compound & symmetry & case & theory & remark & S 2p core-level binding energy shift relative to substitutional S on the Ge site in charge state 0 [eV] \\
\hline
diamond-cubic Ge & Fd-3m & B on Ge's site next to S on Ge's site, at the measured lattice, charge +1, atom: S with 3 Ge at 2.43 Å and 1 B at 3.10 Å, part of the defect & PBEsol ΔSCF on r²SCAN geometries & such values missed their lab check, which had only other elements; one k-point can split like atoms by about 0.3 eV; less sure, as charge may have moved towards the hole & 0.48 \\